crystal & symmetry & case & method & mean atomic volume [Å3/atom] \\
\hline
rhombohedral magnesium lead tin telluride (MgPb3SnTe5) & R3m & R3m site ordering, fraction of unlike pairs = 29% & GGA-PBEsol & 31.4 \\
monoclinic C5H3Cl2HgI2As & C2/c & - & rVV10 & 21.1 \\
tetragonal intermetallic WCoNi6 & P4/mmm & - & HSEsol & 10.9 \\
trigonal titanium molybdenum rhenium sulfide (TiMoReS6) & P3m1 & at 2 gigapascals & r2SCAN+rVV10 & 17.5 \\
Sn2SSe & P4/mmm & - & PET-OMAD-S (machine-learned potential) & 25.0 \\
Rb2SiH6 & Fm-3m & -3% biaxial strain in the (111) plane & r²SCAN & 14.2 \\
tetragonal intermetallic Zr5Al3 & I4/mcm & - & r²SCAN & 20.6 \\
triclinic As2SO2 & P1 & P1 site ordering, fraction of unlike pairs = 56% & HSE06+D3 & 21.3 \\
tetragonal yttrium niobium selenide (YNbSe4) & I4_1/a & at 6 gigapascals & r²SCAN & 24.3 \\
tetragonal Nb2Co2SiGe & P-4m2 & uniaxial strain ε = -2.4% along [001] & GGA-PBEsol & 14.5 \\
trigonal tantalum chromium carbide (Ta4Cr2C3) & P3m1 & - & LDA & 12.0 \\
Ag2HgSiSe2Te2 & Cm & Cm order with 58% unlike pairs & PET-MAD-S 1.6 (machine-learned potential) & 28.6 \\
tetragonal CSe2 & P4_2/mnm & at 6 gigapascals & rVV10 & 21.6 \\
monoclinic rubidium potassium copper phosphide (RbKCuP) & P2_1/m & - & SevenNet-l3i5 (machine-learned potential) & 28.4 \\
orthorhombic ordered Ru2Si0.5Ge0.5 & Pmn2_1 & - & GGA-PBEsol & 13.2 \\
tetragonal ordered TaW0.2Mo0.8 & P4/mmm & - & HSE06 & 16.6 \\